Within r²SCAN+rVV10 shifted to the HSE06 gap, C11H4O3S2 [P21] is found to have an α_dir(589 nm) of 11 per μm.